Calculated properties

At the DFT (r2SCAN) level, Co1 Mo1 Ta1 Ti1 [F-43m, no. 216] shows a lattice constant a of 6.184 Å, a density of 10.78 g/cm³ and a mean distance to the nearest neighbour of 2.678 Å.